Calculated properties

Task: estimate the rVV10 result for trigonal Ge2Au2Te5 in No. 164 (remark: doubtful).
Answer: density of states within about 0.2 eV of the Fermi level 0.438 states/eV per atom

Task: estimate the WC result for monoclinic TiGeSi in No. 15 (-1.6% equibiaxial strain in (001)).
Answer: density of states within about 0.2 eV of the Fermi level 0.365 states/eV per atom